DFT (r2SCAN) gives JBW zeolite O2Si a computed widest band gap in the vicinity of the Fermi level of 6.167 eV and a computed E_LUMO − E_HOMO of 6.167 eV. Experiment gives O2Si (α-quartz, P3121) a band gap of 8.9 eV.

hybrid DFT (HSE06) predicts that the V_Se^{0} defect (next to 1 Cd and 3 Hg) in ordered Cd0.5Hg0.5S0.25Se0.75 (R3m, rhombohedral) (32-atom cell, from the pure elements) (remark: doubtful: it includes the strain energy of another functional's geometry) has an E_form of 2.51 eV.

SG4 predicts that the (10-10) surface of AgGa3Al (P63mc) (10.2 Å film) (remark: doubtful: it includes the strain energy of another functional's geometry) has an E_surf of 0.87 J/m2.

r2SCAN+rVV10 predicts that SiTi (Cmmm, orthorhombic) has an electronic density of states near the Fermi level (within about 0.2 eV) of 0.511 states/eV per atom and a mean Fermi speed of 4.614 10⁵ m/s.

r2SCAN+D3(BJ) predicts that the Al_Ge defect in GaGeRu4Zn2 (P4/mmm, tetragonal) (1 in 4) (remark: doubtful: it includes the strain energy of another functional's geometry) has an energy of substitution of -0.51 eV.

DFT (PBEsol) predicts that a (10-11) slab of CoFe2Mn2 (R-3m, rhombohedral) (4.2 Å film) (remark: doubtful) has a work function of 4.59 eV.

optB86b-vdW predicts that ordered W0.5Mo0.5 (P4/nmm, tetragonal) has an electronic density of states near the Fermi level (within about 0.2 eV) of 0.560 states/eV per atom.

DFT (LDA) gives ordered In0.5Al0.5S (Ima2, orthorhombic) (remark: doubtful: it includes the strain energy of another functional's geometry) a ΔH_f of -0.84 eV atom⁻¹.

hybrid DFT (HSE06) gives a neutral H interstitial in Cs2AgCl3 (Pnma) (48-atom cell) a computed widest band gap in the vicinity of the Fermi level of 1.763 eV, a computed E_LUMO − E_HOMO of 1.763 eV, a net spin magnetisation per cell of 1 μB and a max. atomic spin moment m_s of 0.264 μB.

HISS predicts that a (100) slab of Co5Ga2Mn (I4/mmm, tetragonal) (6.0 Å film) has a computed band-gap energy of 0.00 eV.

DFT (r2SCAN) predicts that Al2As3GaIn3Sb3 (P31m, trigonal) (remark: doubtful: the gap is so narrow that the bands may be inverted) has a hole effective mass (harmonic mean over directions) of 0.104 m0.

DFT (r2SCAN) predicts that the Ge_Hg^{0} defect in F6GeHg (R-3, rhombohedral) (32-atom cell, from the pure elements) has an E_form of -1.14 eV.

MACE-MPA-0 (machine-learned potential) gives Ti substituting for Ru in B20 RuGe (P213) (1 in 16) an energy of substitution of -0.80 eV.

hybrid DFT (HSE06) predicts that a neutral S vacancy in a sheet of Ni2Se3S (36-atom cell) (remark: doubtful) has a work function of 5.46 eV.

SevenNet-l3i5 (machine-learned potential) gives Co2Cu2MgY (Imm2, orthorhombic) a G_H of 44.75 GPa, a Young's modulus (Voigt–Reuss–Hill average) of 118.7 GPa, a maximum zone-centre vibrational frequency of the computational cell of 290.3 1/cm, a Poisson's ratio from the Hill-averaged bulk and shear moduli of 0.326, a v_L (polycrystal) of 5.107 km/s and a transverse elastic wave velocity in the polycrystal of 2.594 km/s.

r2SCAN+D3(BJ)-ATM+SOC gives a (100) slab of AgS2Y (C2/m, monoclinic) (13.0 Å film) (remark: doubtful: it includes the strain energy of another functional's geometry) an E_surf of 0.52 J/m2.

hybrid DFT (HSE06) gives a (100) slab of AgMoZr6 (C2/m, monoclinic) (11.6 Å film) a computed band-gap energy of 0.00 eV.

DFT (PBEsol) gives the Te_I defect in CsH2I (Pmmn, orthorhombic) (1 in 8) an energy of substitution of 2.80 eV.

DFT (r2SCAN) predicts that a (11-20) slab of AsBaSb (P3m1, trigonal) (14.4 Å film) has a work function of 3.53 eV.

DFT (r2SCAN) gives the Ag_Ca^{0} defect in Ag2Ca (Imma, orthorhombic) (24-atom cell) an electronic density of states near the Fermi level (within about 0.4 eV) of 0.363 states/eV per atom.

WC predicts that the V_F^{0} defect in Cs3F6Rh (R-3, rhombohedral) (30-atom cell) has a net spin magnetisation per cell of 1 μB and a max. atomic spin moment m_s of 0.789 μB.

vdW-DF3-opt2 predicts that IrNaS2 (P-3m1, trigonal) (remark: without LO-TO splitting) has an ω_max(Γ) of 338 1/cm.

DFT (r2SCAN) predicts that V3Rh5 (Amm2) has an electronic density of states near the Fermi level (within about 0.4 eV) of 0.971 states/eV per atom.

DFT (r2SCAN) gives a (101) slab of Sb3Ti5 (I4/mcm, tetragonal) (12.0 Å film) an electronic density of states near the Fermi level (within about 0.2 eV) of 0.896 states/eV per atom.